Simulation summary

TiNb (P4/nmm) / OFR2 / density of states within about 0.2 eV of the Fermi level 1.659 states/eV per atom / mean Fermi velocity 3.257 10⁵ m/s
2H-GaP, selenium atom occupying a gallium lattice site (Se_{Ga}), 1 of 24 replaced / r2SCAN / lattice constant a 3.857 Å / lattice constant c 6.365 Å / mean distance from the doped site to its 4 nearest neighbours 2.586 Å / change in volume per atom 1.240 %
monoclinic CaBiS₂Cl (C2/m) / HSE06 / calculated widest gap near the Fermi level 2.898 eV / calculated gap between filled and empty levels 2.898 eV
tetragonal VW₂Ge₃Si₃ (I4mm), (1 1 0) surface, 9.1 Å thick layer / HSE06 / work function 4.30 eV
silver indium titanium sulfide AgInTiS₃, film with its surfaces parallel to the (010) planes, roughly 8 angstroms thick, using the ordered phase's crystallographic axes / vdW-DF3-opt1 / work function 4.64 eV
Ge4SeTe3 (Pm) / HSE06 (remark: doubtful) / onset of strong absorption (10 per μm) 0.868 eV / reflectance at 589 nm 71.69 % / refractive index at 589 nm 4.727 / extinction coefficient at 589 nm 5.829 / refractive index at 193 nm 1.268 / extinction coefficient at 193 nm 2.419
BaPtAl6 (P4/mmm) / PET-MAD-S 1.6 (machine-learned potential) / volume 20.7 Å³/atom
tetragonal Ag₅Al₄ intermetallic (I4/mmm) / HISS / calculated band gap 0.00 eV